Simulation summary

formula  symmetry  system  functional  remark  result
LiO3Ta  R3c  cleavage fracture on (11-20) planes, LiNbO3-type structure, a corrugated cut whose sides interlock by 0.72 Å, with O outermost on both sides  r2SCAN  -  normal traction Tn at rigid opening δ = 0.15 Å 17.1 GPa; normal traction Tn at rigid opening δ = 0.3 Å 27.1 GPa; normal traction Tn at rigid opening δ = 0.45 Å 32.9 GPa; normal traction Tn at rigid opening δ = 0.6 Å 34.2 GPa; normal traction Tn at rigid opening δ = 0.8 Å 32.7 GPa; normal traction Tn at rigid opening δ = 1.05 Å 27.4 GPa
AlN  P63mc  (10-10) cleavage through a layer of substitutional C on Al sites, wurtzite structure, 1.62 C per nm² or 1 per 4 primitive cells of the plane, neutral cell, cut between atomic planes 1.79 Å apart, with Al and N outermost on both sides  r2SCAN  -  normal traction Tn at rigid opening δ = 0.25 Å 40.1 GPa; normal traction Tn at rigid opening δ = 0.41 Å 46.3 GPa; normal traction Tn at rigid opening δ = 0.45 Å 46.4 GPa; normal traction Tn at rigid opening δ = 0.65 Å 38.6 GPa; normal traction Tn at rigid opening δ = 0.9 Å 30.3 GPa; normal traction Tn at rigid opening δ = 1.4 Å 17.3 GPa
Ga2O3  C2/m  cleavage fracture on (111) planes, β-gallia-type structure, axes b < c < a, β = 104°, cut between atomic planes 1.16 Å apart, with O outermost on both sides  r2SCAN  -  normal traction Tn at rigid opening δ = 1.4 Å 12.0 GPa; normal traction Tn at rigid opening δ = 1.9 Å 5.62 GPa; normal traction Tn at rigid opening δ = 2.6 Å 1.97 GPa; normal traction Tn at rigid opening δ = 3.6 Å 0.49 GPa
CoSi2  Fm-3m  cleavage fracture on (210) planes, fluorite-type structure, cut between atomic planes 0.59 Å apart, with Co outermost on one side and Si on the other  r2SCAN  r2SCAN probably overstates the clean faces' magnetism  normal traction Tn at rigid opening δ = 0.15 Å 17.8 GPa; normal traction Tn at rigid opening δ = 0.3 Å 27.0 GPa; normal traction Tn at rigid opening δ = 0.45 Å 30.6 GPa; normal traction Tn at rigid opening δ = 0.52 Å 31.2 GPa; normal traction Tn at rigid opening δ = 0.6 Å 30.6 GPa; normal traction Tn at rigid opening δ = 0.8 Å 28.1 GPa